Calculated properties

Task: estimate the G0W0@ωB97X-D3(BJ)//ωB97X-D3(BJ) result for gaseous CH2FCN (name: fluoroacetonitrile) (remark: not checked against measurements).
Answer: binding energy of occupied level 9 (counted from the highest, with levels of like energy grouped) 25.4 eV, binding energy of occupied level 10 (counted from the highest, with levels of like energy grouped) 29.0 eV and binding energy of occupied level 11 (counted from the highest, with levels of like energy grouped) 38.6 eV